r²SCAN+rVV10 predicts that the (001) surface of RbGaSe2 (C2/c) has an E_surf of 0.29 J/m^2.

r²SCAN gives LaIr3B (Cm) a D_calc of 15.24 g/cm^3, an energy relative to competing phases of 9 meV per atom, an energy of cohesion of 6.98 eV/atom and a total density of states (TDOS) at EF of 0.49 per eV per atom.

r²SCAN predicts that Mg2TiGeO6 (R3) has a volume of 10.0 Å^3/atom.

r²SCAN+rVV10 gives the (20-21) Al3IrTe6 surface (P-31c) an E_surf of 0.40 J/m^2.

r²SCAN+rVV10 gives the (10-14) surface of Mg10Sb2Te7 (R-3m) an E_surf of 0.62 J/m^2.

RPBE predicts that the (001) YRhAsO surface (P4/nmm) has an E_ads(H) from RPBE of -0.58 eV.

r²SCAN gives interstitial O in Zr3Ge (P42/n) an Eb of one added O atom of 5.10 eV, a volume occupied by a single inserted O atom of 6.3 Å3 and a change in total magnetic moment of the cell on adding one O atom of 0.18 μB.

HSE06 predicts that Li2SrBr4 (Imma) has a calculated minimum direct band gap of 5.65 eV.

r²SCAN gives BaPbBiSbO6 (R3) a net magnetization of 0.00 μB/atom.

HSE06 gives TaSbO5 (C2) a net magnetization of 0.00 μB/atom.

r²SCAN+rVV10 predicts that K3SnPo3 (P2_1/c) has a shear modulus G of 8 GPa and an E of 21 GPa.

r²SCAN predicts that Pd22Se3 (C222) (remark: the magnetic order is undecided) has a highest magnetic moment on any atom of 0.45 μB, a saturation magnetization of 0.15 T, a modulus of the electron spin polarization P(EF) of 46 % and an energy advantage of parallel spin alignment over the best alternative arrangement of 0.0 meV per magnetic atom.

a fit to the RPA's screening (on r²SCAN's bands) predicts that Bi2Mg3O6 (C2/m) has a screening parameter of 1.22 Å⁻¹.

r²SCAN predicts that CaHf2B6 (P6/mmm) has a γ (most stable face and termination) of 1.40 J/m^2 and a WF of the most easily formed facet in its most stable termination of 4.06 eV.

r²SCAN predicts that Li3La3Ni2Ge (P-62m) has a D_calc of 5.48 g/cm^3, an energy relative to competing phases of 69 meV per atom, an energy of cohesion of 3.61 eV/atom and a total density of states (TDOS) at EF of 0.61 per eV per atom.

r²SCAN+rVV10 predicts that RbCaH3 (Pm-3m) has a net magnetization of 0.00 μB/atom.